Relaxed structures from a DFT study of Mg on Al's site next to Si on Al's site in AlN (P63mc)

They can include metastable forms, forms that only their symmetry keeps from distorting, and reference structures, such as a clean host or a free molecule. Many lattices were held, and may come from another functional. Learned potentials proposed many of the starting structures, and made any amorphous part.

A supercell with the defect (34 Al, 1 Mg, 36 N and 1 Si atoms, charge +1, net moment 1 μB), relaxed in r2SCAN:
72
Lattice="-7.7678 -2.6908 -4.9789 7.7678 2.6908 -4.9789 4.6607 -8.0725 4.9789" pbc="T T T"
N 1.53 -0.901 -8.058
N -1.648 -0.957 -8.026
Al -0.005 -1.817 -7.462
N -3.101 -1.801 -5.679
N -1.553 -4.481 -5.575
N 1.551 -4.476 -5.574
N 4.649 -4.492 -5.561
N -0.003 -1.801 -5.574
N 3.113 -1.786 -5.566
N 4.669 0.894 -5.591
Al 1.575 -6.268 -4.973
Al 4.662 -6.285 -4.979
Al -3.105 -3.609 -4.987
Al 0.001 -3.594 -4.968
Al 3.102 -3.584 -4.978
Al -1.536 -0.893 -4.992
Al 1.552 -0.905 -4.98
Al 4.657 -0.881 -4.993
Al 6.202 1.786 -4.993
N -4.682 -6.276 -3.08
N 4.679 -6.3 -3.082
N 7.776 -6.278 -3.089
N -1.668 -6.223 -3.095
N 1.673 -6.209 -3.103
N -3.126 -3.56 -3.099
N -0.006 -3.593 -3.072
N 3.13 -3.552 -3.082
N 6.21 -3.583 -3.062
N -1.559 -0.903 -3.103
N 1.54 -0.92 -3.082
N 7.762 -0.901 -3.086
N 4.68 -0.814 -3.047
Mg 0.012 -7.178 -2.578
Al -3.131 -7.173 -2.485
Al 3.115 -7.163 -2.484
Al 6.216 -7.185 -2.486
Al -4.668 -4.483 -2.494
Al -1.574 -4.475 -2.492
Al 1.572 -4.465 -2.494
Al 4.65 -4.498 -2.49
Al 7.769 -4.484 -2.473
Al -3.099 -1.789 -2.494
Al -0.01 -1.806 -2.491
Al 3.097 -1.782 -2.483
Al 6.233 -1.79 -2.478
Al 9.314 -1.785 -2.485
Si 4.659 0.872 -2.49
N -1.551 -9.877 -0.596
N 3.118 -7.179 -0.588
N 6.224 -7.18 -0.587
N -1.568 -4.477 -0.581
N 1.556 -4.474 -0.59
N 4.651 -4.492 -0.599
N 7.77 -4.496 -0.551
N 10.886 -4.502 -0.594
N -0.012 -1.794 -0.583
N 3.106 -1.787 -0.59
N 0.002 -7.169 -0.408
Al -0.009 -9.016 -0.005
Al -1.605 -6.253 0.013
Al 4.676 -6.277 0.001
Al 7.784 -6.308 -0.003
Al 1.604 -6.244 0.012
Al -0.002 -3.59 -0.005
Al 3.109 -3.583 0.002
Al 6.197 -3.587 0.008
Al 1.544 -0.906 0.002
N 7.862 -6.462 1.906
N 1.559 -6.281 1.915
N 4.684 -6.283 1.901
Al 3.124 -7.186 2.486
Al 6.219 -7.213 2.489

A supercell with the defect (34 Al, 1 Mg, 36 N and 1 Si atoms, charge +1, net moment 1 μB), relaxed in HSE06:
72
Lattice="-7.7678 -2.6908 -4.9789 7.7678 2.6908 -4.9789 4.6607 -8.0725 4.9789" pbc="T T T"
N 1.529 -0.901 -8.058
N -1.65 -0.958 -8.024
Al -0.005 -1.817 -7.463
N -3.1 -1.802 -5.681
N -1.553 -4.481 -5.576
N 1.549 -4.476 -5.574
N 4.648 -4.493 -5.563
N -0.002 -1.801 -5.574
N 3.114 -1.786 -5.566
N 4.669 0.895 -5.59
Al 1.578 -6.265 -4.971
Al 4.661 -6.286 -4.979
Al -3.103 -3.611 -4.987
Al 0 -3.594 -4.969
Al 3.099 -3.583 -4.979
Al -1.534 -0.893 -4.992
Al 1.552 -0.905 -4.98
Al 4.656 -0.879 -4.994
Al 6.202 1.786 -4.992
N -4.685 -6.276 -3.08
N 4.68 -6.3 -3.081
N 7.776 -6.276 -3.089
N -1.665 -6.224 -3.094
N 1.672 -6.21 -3.101
N -3.127 -3.558 -3.1
N -0.006 -3.594 -3.072
N 3.132 -3.551 -3.082
N 6.212 -3.584 -3.066
N -1.559 -0.902 -3.103
N 1.54 -0.92 -3.082
N 7.761 -0.901 -3.087
N 4.68 -0.812 -3.047
Mg 0.011 -7.176 -2.617
Al -3.13 -7.169 -2.49
Al 3.114 -7.162 -2.485
Al 6.217 -7.185 -2.485
Al -4.668 -4.483 -2.496
Al -1.576 -4.477 -2.497
Al 1.574 -4.466 -2.497
Al 4.65 -4.498 -2.49
Al 7.77 -4.484 -2.466
Al -3.099 -1.789 -2.493
Al -0.011 -1.807 -2.492
Al 3.097 -1.781 -2.484
Al 6.233 -1.79 -2.478
Al 9.314 -1.784 -2.485
Si 4.662 0.87 -2.49
N -1.552 -9.879 -0.596
N 3.12 -7.18 -0.588
N 6.225 -7.181 -0.587
N -1.569 -4.475 -0.583
N 1.556 -4.473 -0.592
N 4.651 -4.492 -0.599
N 10.886 -4.502 -0.593
N -0.013 -1.794 -0.583
N 3.106 -1.786 -0.591
N 7.77 -4.496 -0.545
N 0.003 -7.172 -0.381
Al -0.008 -9.036 0.001
Al 4.679 -6.276 0.001
Al 7.785 -6.309 -0.004
Al -1.621 -6.245 0.017
Al 1.62 -6.235 0.019
Al -0.003 -3.59 -0.005
Al 3.11 -3.582 0.002
Al 6.192 -3.584 0.012
Al 1.542 -0.909 0.002
N 7.863 -6.463 1.911
N 1.558 -6.281 1.915
N 4.684 -6.283 1.901
Al 3.124 -7.185 2.488
Al 6.218 -7.215 2.488

A supercell with the defect (34 Al, 1 Mg, 36 N and 1 Si atoms, charge +1, net moment 1 μB), relaxed in PBEsol:
72
Lattice="-7.7678 -2.6908 -4.9789 7.7678 2.6908 -4.9789 4.6607 -8.0725 4.9789" pbc="T T T"
N 1.531 -0.904 -8.056
N -1.647 -0.957 -8.025
Al -0.006 -1.817 -7.462
N -3.103 -1.799 -5.679
N -1.551 -4.476 -5.574
N 1.553 -4.472 -5.574
N 4.653 -4.492 -5.556
N -0.003 -1.8 -5.573
N 3.113 -1.786 -5.563
N 4.669 0.893 -5.589
Al 1.573 -6.27 -4.984
Al 4.665 -6.286 -4.979
Al -3.106 -3.603 -4.988
Al 0.001 -3.592 -4.967
Al 3.106 -3.584 -4.976
Al -1.541 -0.894 -4.994
Al 1.551 -0.903 -4.978
Al 4.658 -0.883 -4.988
Al 6.203 1.785 -4.99
N -4.675 -6.276 -3.077
N 4.677 -6.301 -3.081
N 7.774 -6.284 -3.086
N -1.676 -6.216 -3.109
N 1.674 -6.206 -3.114
N -3.125 -3.562 -3.097
N -0.005 -3.593 -3.069
N 3.129 -3.552 -3.08
N 6.204 -3.582 -3.053
N -1.559 -0.904 -3.103
N 1.541 -0.92 -3.08
N 7.764 -0.902 -3.086
N 4.679 -0.815 -3.046
Al -3.13 -7.183 -2.476
Mg 0.013 -7.181 -2.535
Al 3.114 -7.168 -2.482
Al 6.22 -7.187 -2.485
Al -4.668 -4.482 -2.49
Al -1.572 -4.469 -2.484
Al 1.572 -4.462 -2.491
Al 4.65 -4.498 -2.491
Al 7.768 -4.486 -2.49
Al -3.099 -1.787 -2.492
Al -0.011 -1.804 -2.489
Al 3.098 -1.78 -2.482
Al 6.23 -1.792 -2.479
Al 9.313 -1.791 -2.487
Si 4.657 0.874 -2.491
N -1.549 -9.876 -0.594
N 3.113 -7.18 -0.587
N 6.222 -7.18 -0.585
N -1.567 -4.48 -0.577
N 1.556 -4.475 -0.588
N 4.649 -4.494 -0.598
N 7.77 -4.497 -0.561
N 10.888 -4.503 -0.595
N -0.01 -1.793 -0.581
N 3.107 -1.788 -0.588
N -0.001 -7.167 -0.444
Al -0.008 -8.986 -0.011
Al -1.578 -6.268 0.017
Al 1.578 -6.259 0.007
Al 4.671 -6.278 0
Al 7.783 -6.306 -0.003
Al -0.002 -3.591 -0.005
Al 3.11 -3.585 0.001
Al 6.199 -3.586 -0.009
Al 1.547 -0.903 0.002
N 7.86 -6.457 1.899
N 1.563 -6.28 1.918
N 4.685 -6.285 1.902
Al 3.124 -7.187 2.483
Al 6.223 -7.212 2.489

A supercell with the defect (34 Al, 1 Mg, 36 N and 1 Si atoms, charge +1, net moment 1 μB), relaxed in RPBE:
72
Lattice="-7.7678 -2.6908 -4.9789 7.7678 2.6908 -4.9789 4.6607 -8.0725 4.9789" pbc="T T T"
N 1.531 -0.903 -8.056
N -1.646 -0.956 -8.025
Al -0.006 -1.817 -7.463
N -3.102 -1.799 -5.678
N -1.552 -4.478 -5.573
N 1.552 -4.474 -5.574
N 4.652 -4.493 -5.557
N -0.002 -1.801 -5.573
N 3.113 -1.786 -5.563
N 4.669 0.893 -5.59
Al 1.574 -6.271 -4.981
Al 4.664 -6.286 -4.979
Al -3.106 -3.604 -4.988
Al 0.001 -3.593 -4.967
Al 3.105 -3.584 -4.977
Al -1.539 -0.894 -4.994
Al 1.551 -0.904 -4.979
Al 4.658 -0.883 -4.99
Al 6.203 1.786 -4.991
N -4.678 -6.276 -3.078
N 4.679 -6.301 -3.081
N 7.775 -6.281 -3.086
N -1.675 -6.218 -3.104
N 1.673 -6.208 -3.11
N -3.126 -3.561 -3.098
N -0.006 -3.594 -3.069
N 3.129 -3.552 -3.081
N 6.205 -3.582 -3.054
N -1.559 -0.904 -3.103
N 1.54 -0.92 -3.08
N 7.763 -0.902 -3.086
N 4.68 -0.816 -3.046
Al -3.132 -7.181 -2.478
Mg 0.012 -7.18 -2.544
Al 3.116 -7.166 -2.483
Al 6.22 -7.186 -2.486
Al -4.668 -4.483 -2.491
Al -1.573 -4.469 -2.485
Al 1.573 -4.463 -2.492
Al 4.65 -4.498 -2.491
Al 7.769 -4.485 -2.485
Al -3.099 -1.787 -2.493
Al -0.011 -1.805 -2.489
Al 3.098 -1.78 -2.482
Al 6.23 -1.792 -2.479
Al 9.313 -1.79 -2.487
Si 4.657 0.874 -2.491
N -1.549 -9.876 -0.595
N 3.115 -7.18 -0.587
N 6.222 -7.18 -0.585
N -1.567 -4.479 -0.577
N 1.556 -4.475 -0.588
N 4.649 -4.494 -0.598
N 7.77 -4.497 -0.557
N 10.888 -4.503 -0.595
N -0.01 -1.793 -0.581
N 3.107 -1.788 -0.588
N -0.001 -7.165 -0.44
Al -0.008 -8.992 -0.012
Al -1.584 -6.265 0.015
Al 1.583 -6.256 0.007
Al 4.672 -6.278 0
Al 7.784 -6.306 -0.002
Al -0.002 -3.591 -0.005
Al 3.109 -3.585 0.001
Al 6.198 -3.587 -0.005
Al 1.546 -0.904 0.002
N 7.86 -6.456 1.901
N 1.562 -6.28 1.918
N 4.686 -6.284 1.902
Al 3.125 -7.187 2.483
Al 6.222 -7.212 2.488
